DFT results

Al(CH3)F2* → Al(CH3)F* + F* on Rh(100)
functional: harmonic transition-state theory on r2SCAN+rVV10//rev-vdW-DF2
remark: the same calculation in rev-vdW-DF2 missed its lab check on barriers
log10(k_f/s⁻¹) at 200 °C: 4.1
log10(k_f/s⁻¹) at 300 °C: 5.7
log10(k_f/s⁻¹) at 400 °C: 6.8
base-10 logarithm of the per-site reverse rate constant in s⁻¹ at 300 °C and unit coverages: 8.4
log10 of the reaction probability per incident gas molecule at 300 °C: 0.0

step H2* + F* → HF* + H* on Ir(211) with a preadsorbed F coverage of 14.6 nm⁻², lateral cell area: 1.09 nm²
functional: harmonic transition-state theory on optB88-vdW//rev-vdW-DF2
remark: the same calculation in rev-vdW-DF2 missed its lab check on clean surfaces' barriers; the layer rearranges into a higher form than its reference, and a lower one may exist; the layer has a lower arrangement that the search missed; a lower minimum lies just before the saddle
log10 of the forward rate coefficient in s⁻¹ per surface site at 200 °C, for unit coverages of the reactants: 8.7
log10 of the forward rate coefficient in s⁻¹ per surface site at 300 °C, for unit coverages of the reactants: 8.7
log10 of the forward rate coefficient in s⁻¹ per surface site at 400 °C, for unit coverages of the reactants: 8.8

HCOOH* → COOH* + H* on Ru(0001) precovered with 2.0 CH2CHCHCH2/nm², lateral cell area: 1.02 nm²
functional: harmonic transition-state theory on r2SCAN+rVV10//rev-vdW-DF2
remark: the same calculation in rev-vdW-DF2 missed its lab check on clean surfaces' barriers
log10(k_f/s⁻¹) at 200 °C: 12.4
log10(k_f/s⁻¹) at 300 °C: 12.4
log10(k_f/s⁻¹) at 400 °C: 12.5
base-10 logarithm of the per-site reverse rate constant in s⁻¹ at 300 °C and unit coverages: 3.5

MoO2I2(a) → MoOI2(a) + O(a) on the Mo(321) surface with a preadsorbed silicon density of 5.4 atoms/nm², lateral cell area: 1.11 nm²
functional: harmonic transition-state theory on optB88-vdW//rev-vdW-DF2
remark: the same calculation in rev-vdW-DF2 missed its lab check on clean surfaces' barriers; it may split as it lands; may be too fast, as any rise to the separated fragments isn't counted
log10(k_f/s⁻¹) at 200 °C: 9.4
log10(k_f/s⁻¹) at 300 °C: 10.0
log10(k_f/s⁻¹) at 400 °C: 10.4